[harmonic transition-state theory on r²SCAN+rVV10//rev-vdW-DF2] dissociation of adsorbed (CH₃)₂NNH₂ to adsorbed N(CH₃)₂ and NH₂ on the Rh(111) surface with PF₃ preadsorbed at a coverage of 3.0 nm⁻², periodic surface cell of 1.01 square nanometres (remark: the same calculation in rev-vdW-DF2 missed its lab check on clean surfaces' barriers; the layer rearranges into a higher form than its reference, and a lower one may exist; any barrier to entering the layer is left out; the slab's lower magnetic state isn't used; may be too fast, as any rise to the separated fragments isn't counted): log₁₀ of the reaction probability per gas-surface collision at 300 °C, without blocking by the layer = 0.0
[harmonic transition-state theory on RPBE//rev-vdW-DF2] CH₃CH₂I* → CH₃CHI* + H* step on ruthenium(0001) carrying 1.9 preadsorbed 1,3-cyclohexadiene (chd) molecules per nm², 1.59 nm² cell, chd: 1,3-cyclohexadiene (remark: any barrier to entering the layer is left out; only an estimate, as no saddle converged; further bonds break past the saddle): log₁₀ of the reaction probability per gas-surface collision at 300 °C, without blocking by the layer = -16.1
[harmonic transition-state theory on RPBE//rev-vdW-DF2] the reaction CH3CH2OH* → CH3CH2O* + H* on Ir(111) precovered with 2.9 PF3 per nm², 1.03 nm² cell (remark: any barrier to entering the layer is left out): log₁₀ of the reaction probability per gas-surface collision at 300 °C, without blocking by the layer = -10.7
[harmonic transition-state theory on r²SCAN+rVV10//rev-vdW-DF2] reaction ScCp3* → Sc(cyclo[CCHCHCHCH])Cp2* + H* on Al/Sc-terminated Al3Sc(111) precovered with 2.5 CH3CH(CH2)CH3 per nm², periodic surface cell of 2.03 square nanometres (remark: the same calculation in rev-vdW-DF2 missed its lab check on clean surfaces' barriers; any barrier to entering the layer is left out; may be too fast, as any rise to the separated fragments isn't counted): log₁₀ of the reaction probability per gas-surface collision at 300 °C, without blocking by the layer = 0.0
[harmonic transition-state theory on RPBE//rev-vdW-DF2] reaction Ru(EtCp)2* → Ru(EtCp)* + (EtCp)* on Al-terminated RuAl(100) precovered with 4.3 C2H5 per nm², periodic surface cell of 1.61 square nanometres (remark: the saddle has no imaginary mode on a rigid slab; DFT didn't follow the whole path; may be too fast, as any rise to the separated fragments isn't counted): log₁₀ of the reaction probability per gas-surface collision at 300 °C, without blocking by the layer = -45.1
[harmonic transition-state theory on r²SCAN+rVV10//rev-vdW-DF2] the reaction MoO2F2* → MoO2F* + F* on Mo(110) precovered with 10.7 O per nm², 1.12 nm² cell (remark: the same calculation in rev-vdW-DF2 missed its lab check on clean surfaces' barriers; the layer has a lower arrangement that the search missed; the layer rearranges into a higher form than its reference, and a lower one may exist): log₁₀ of the reaction probability per gas-surface collision at 300 °C, without blocking by the layer = 0.0
[harmonic transition-state theory on optB88-vdW//rev-vdW-DF2] dissociation AlCl₃* → AlCl₂* + Cl* on the mixed Al/Ni-terminated NiAl(110) surface precovered with 2.4 dmap per nm², 1.64 nm² cell, dmap: 1-dimethylamino-2-propoxide (remark: the same calculation in rev-vdW-DF2 missed its lab check on clean surfaces' barriers; the layer has a lower arrangement that the search missed; the saddle has no imaginary mode on a rigid slab; the layer rearranges into a higher form than its reference, and a lower one may exist; any barrier to entering the layer is left out; may be too fast, as any rise to the separated fragments isn't counted): log₁₀ of the reaction probability per gas-surface collision at 300 °C, without blocking by the layer = 0.0
[harmonic transition-state theory on optB88-vdW//rev-vdW-DF2] the reaction AlCl* → Al* + Cl* on Al/Rh-terminated RhAl(110) precovered with 8.9 O per nm², 1.01 nm² cell (remark: the same calculation in rev-vdW-DF2 missed its lab check on clean surfaces' barriers; the saddle has no imaginary mode on a rigid slab; the surface itself rearranges; the layer rearranges into a higher form than its reference, and a lower one may exist; may include a further rebuilding of the surface; any barrier to entering the layer is left out): log₁₀ of the reaction probability per gas-surface collision at 300 °C, without blocking by the layer = 0.0